Calculated properties

Within r2SCAN on HSE06 geometries, N on O's site next to Ti on Zr's site in monoclinic ZrO2 (P21/c) (charge +2, spin 1/2, on the O site with 3 Zr at a mean 2.09 Å, about C1 symmetry, nucleus: Zr with 7 O at 2.02 to 2.29 Å, 3.07 Å from the atom with the most spin) (remark: hardly checked against measurements for such a metal; the isotropic part lacks core polarization; in a test radical the isotropic part was over 25% off the all-electron value) is found to have an axial ⁹¹Zr hyperfine coupling b (A∥ = a + 2b) of -3.08 MHz.